DFT results

* a-InGaZnO4, O atom (bonded to 1 In, 1 Ga and 2 Zn; 3.02 Å from the defect) at an O vacancy (charge 0; the missing O was bonded to 1 Ga and 3 Zn; nearest metals Ga at 1.5 Å, Zn at 1.5 Å, Zn at 2.6 Å, Zn at 2.7 Å and Ga at 3.6 Å): DFT (r2SCAN) (remark: not checked against measurements; a learned potential made the glass; with the core hole its sign may differ) initial-state O 1s binding-energy shift (relative to its element's mean in the defect-free film) 0.98 eV, initial-state O 1s binding-energy shift (relative to the same atom without the defect) -0.15 eV